Computed values

r2SCAN run on sodium yttrium copper arsenide NaYCu₂As₂ in P-3m1 finished: calculated density = 5.54 g/cm^3, formation energy with respect to competing phases = 4 meV atom⁻¹, atomisation energy per atom = 3.91 eV atom⁻¹, DOS at the Fermi level = 0.11 per eV per atom
r2SCAN run on Sc2Mg in P6/mmm finished: formation enthalpy = 0.12 eV atom⁻¹
r2SCAN run on colquiriite-type GaCaLiF₆ finished: calculated density = 3.53 g/cm^3, formation energy with respect to competing phases = -20 meV atom⁻¹, atomisation energy per atom = 4.75 eV atom⁻¹
r²SCAN+rVV10 run on sodium lead lanthanum chloride NaPbLaCl₆ in P3 finished: calculated E_gap = 4.09 eV
PBEsol run on TiP-type ZrAs finished: intrinsic (phonon-limited) resistivity along the easy transport direction at 300 K = 27.64 μΩ·cm, electrical resistivity anisotropy ratio (max/min) = 1.47, ρ_ph(77 K) from Ziman's resistivity formula = 4.26 μΩ·cm, phonon-limited temperature coefficient of resistivity α (300 K) = 0.37 % per K, electron momentum relaxation time at 300 K (Drude model) = 19.1 fs, DFT-PBEsol intraband plasma frequency = 2.88 eV
r2SCAN run on yttrium platinum telluride Y₄PtTe₃ in Pm-3m finished: width of the photon-energy interval showing hyperbolic behaviour = 0.00 eV, chroma C* = 29, L* = 52, a* = 14, CIE b* = -26, minimum ħω_p over polarizations = 3.35 eV
DD-r²SCANH with spin-orbit coupling run on SrS₂C₂N₂ in C2/c finished: offset of the lowest direct gap above the band gap computed with DD-r²SCANH = 0.09 eV
r²SCAN, of the electrons alone, at long wavelengths run on calcium magnesium phosphide Ca₅MgP₄ in Pm finished: birefringence magnitude = 0.065, real part of the refractive index = 2.564
a calculation of effective masses (r²SCAN on HSE06's structure, without spin-orbit coupling) run on spinel In₂HgS₄ finished: ⟨m_h*⟩ = 1.15 m_e, conduction-band density of states effective mass = 0.10 m_e, effective electron mass m_n* in the direction of lowest mass = 0.10 m_e, effective electron mass m_n* in the direction of largest mass = 0.10 m_e, CB to CB+1 separation ΔE at the CBM k-point = 0.76 eV, hole density-of-states effective mass = 7.15 m_e
r2SCAN run on indium niobium oxide In₃NbO₆ in P312 finished: calculated density = 5.13 g/cm^3, atomisation energy per atom = 5.08 eV atom⁻¹
r²SCAN+rVV10 run on K₃SbSe₄ in I-43m finished: net spin moment = 0.00 μ_B/atom
r²SCAN+rVV10 run on Na2BeSe2 in Ibam (remark: without LO-TO splitting) finished: highest optical phonon frequency at Γ = 506 cm⁻¹